Computed values

| crystal | symmetry | theory | result |
|---|---|---|---|
| NbPd3Te3 | Amm2 | r2SCAN+rVV10 | ρ 8.70 g/cc; formation energy with respect to competing phases 51 meV/atom; cohesive energy of the solid 4.36 eV atom⁻¹; electronic density of states at the Fermi level N(EF) 0.43 per eV per atom |
| Zr2GeN4 | P-4m2 | DFT (r2SCAN) | magnetization M 0.00 μB/atom |